Computed values

| formula | space group | system | method | remark | resistivity from phonons at 300 K (in the basal plane) [μΩ cm] | resistivity from phonons at 300 K (along c) [μΩ cm] | electron-phonon coupling constant λ | electrons' mean free path at 300 K [nm] | experiment |
|---|---|---|---|---|---|---|---|---|---|
| hcp Ag | No. 194 | relaxed from hcp | DFT (r2SCAN) | - | 2.026 | 1.946 | 0.153 | 44.18 | Ag (Fm-3m): electron–phonon coupling constant = 0.1 (point-contact (transport-like) lambda, free-electron model, point-contact spectroscopy); Ag (cubic, Fm-3m): resistivity = 1.59 μΩ cm (293 K) |
| body-centered cubic V | - | ε_[001] = +1%, uniaxial | DFT (r2SCAN) | doubtful | 30.10 | 30.45 | 1.858 | 1.348 | unstrained V (Im-3m): resistivity = 20.1 μΩ cm (298 K); unstrained V (bcc, Im-3m): resistivity = 19.6 μΩ cm (293 K), electron–phonon coupling constant = 0.6 |